{"formula": "zinc at the (001) twist boundary (Σ5) of fcc rhodium", "case": "solute coverage 1.38 atoms/nm²", "xc": "PBEsol", "remark": "the same calculation in r2SCAN missed its lab check", "segregation energy from its most stable site in bulk Rh (negative if bound) (most stable site) [eV]": -0.26}